DFT results

| crystal | system | method | remark | result |
|---|---|---|---|---|
| isolated system of one neutral gallium atom and one neutral palladium atom | lowest electronic state found, spin-unrestricted | scalar-relativistic Hartree-Fock | unlike r2SCAN's | twice the total spin projection (2S_z) at 0.7 Å 3; twice the total spin projection (2S_z) at 0.8 Å 3; twice the total spin projection (2S_z) at 1.1 Å 3 |
| dimerized Si(100) (2×1) with a single F chemisorbed on every dimer atom | recoil ejection of F from the surface, kick along the outward normal to the F atom, which has 1 F-Si bond to the surface and is outermost, 1.18 nm² cell at 0 K, one trajectory after a recoil of 6.914 eV | r²SCAN molecular dynamics | - | potential energy gain after 6.73 fs 1.66 eV; potential energy gain after 14.89 fs 3.40 eV; potential energy gain after 25.39 fs 4.63 eV; potential energy gain after 36.52 fs 5.37 eV; potential energy gain after 52.98 fs 5.86 eV; potential energy gain after 72.05 fs 5.93 eV |
| SiH3OC(CH3)(CHC(CH3)(O)) surface species on Co(0001) | - | rev-vdW-DF2 | a lower, chelated state may have been missed; some starts fell apart, so it may be short-lived | adsorption-induced change in zero-point energy -0.05 eV; Bader net charge Q_ads -0.18 e; adsorption-induced work function change at a coverage of one adsorbate per 0.85 nm² -1.49 eV; highest harmonic wavenumber of the adsorbate 3058 cm-1 |
| gaseous CrO2Me2⁻ | doublet, anion of: dimethyldioxochromium | ωB97X-D3(BJ) | - | ZPVE 2.103 eV |